First-principles data

LDA on r²SCAN+rVV10 geometries predicts that Mg in place of Ga paired with Hf in place of Ga at the 180° domain wall on (10-10) in wurtzite GaN (the zigzag inversion boundary IDB*, charge 0, defect at (0.333, 0.667, 0) and (-0.333, 0.333, -0.5) of the non-polar parent's cell, one defect per 99 Å² of wall) (remark: not checked against measurements) has a size of its energy difference between the two domains of 0.021 eV.
r2SCAN predicts that LuPdGa2 (No. 63) (r2SCAN-optimized geometry with lattice parameters a < c < b) has a mean Fermi velocity of 6.94 ×10⁵ m/s.
LDA predicts that monoclinic (P21/c) HfO2 with Ca on 6.25% of the cation sites and compensating vacancies on 3.12% of the O sites (stress-free, one quasi-random Hf30Ca2O62 cell) (remark: not checked against measurements) has a shortest edge of the pseudocubic cell of 5.077 Å, a middle edge of the pseudocubic cell of 5.135 Å and a longest edge of the pseudocubic cell of 5.244 Å.
transition-state theory on ωB97M-V//r²SCAN+rVV10 gives the etch step (*O)3Si(OH) + H2O(g) + H2O(g) → (*O)2Si(OH)2 + *OH + H2O(g) (H2O breaking the Si-O back bond, with a second H2O as the proton's relay) on amorphous SiO2 with 4.1 OH per nm² (at a site where one Si atom starts bonded to O at 1.59, O at 1.61, O at 1.64, O at 1.65 Å, 1.45 nm² cell) (remark: r2SCAN+rVV10 missed its lab check on barriers; a higher saddle may lie on the way; one patch of a glass that a learned potential made; one site of one small amorphous model; the surface is metastable, as it has a lower form) a log10 of the rate constant of crossing the barrier in s⁻¹ (from the adsorbed state, 25 °C) of -11.0, a log10 of the rate constant of crossing the barrier in s⁻¹ (from the adsorbed state, 250 °C) of -1.5 and a log10 of the rate constant of crossing the barrier in s⁻¹ (from the adsorbed state, 600 °C) of 3.5.
ωB97X-D3(BJ) predicts that gaseous Al(iBu)2⁺ (singlet, cation of: diisobutylaluminium) has a Al-C distance (center to ligand) of 1.915 Å and a C-Al-C angle of 170 degrees.
transition-state theory on RPBE with PBEsol's prefactor predicts that a single Ru adatom at a close-packed step of Ta(110) (remark: the same calculation in r2SCAN+rVV10 missed its lab check on barriers) has a rate per path of hopping along the step's foot (25 °C) of 2300 s⁻¹, a rate per path of hopping along the step's foot (100 °C) of 140000 s⁻¹, a rate per path of hopping along the step's foot (250 °C) of 1.6e+07 s⁻¹ and a rate per path of hopping along the step's foot (400 °C) of 2.1e+08 s⁻¹.
RPBE predicts that the Cu_5 cluster on Ru(0001) with a 1/4 ML (2×2) O overlayer in hcp hollow sites (unreacted adsorbed state) (remark: the same calculation in r2SCAN+rVV10 missed its lab check; rests on an intact structure that is metastable against reacting with the surface) has an energy of the heaped or upright form less the flat-lying form of 0.29 eV.
r2SCAN predicts that the complex stacking fault on (1 1 1) with displacement vector 1/6[1 1 -2] in L12 Al3Li (remark: not checked against measurements) has a stacking fault energy of 0.256 J/m².